Simulation summary

Crystal  Symmetry  Case  Functional  Result
SrRhO6I  P312  -  MACE-MPA-0 (machine-learned potential)  bulk elastic modulus 79 GPa
Al$_{2}$Ge$_{2}$La  P$\bar{3}$m1  Cd atom occupying an Al lattice site, 1 of 12 replaced  r2SCAN meta-GGA  density of states N(E) averaged over approximately E$_{F}$ ± 0.4 eV 0.333 states/eV per atom
CaPd4P2  P42/mnm  (001) surface, 9.2 Å film  r2SCAN meta-GGA  average nearest-neighbour interatomic distance 2.471 Å; film thickness measured between the outermost atomic centers 7.602 Å; shortest interatomic distance 2.344 Å
C$_{2}$Ta$_{3}$  R$\bar{3}$m  -  GGA-PBEsol  computed energy gap 0.0 eV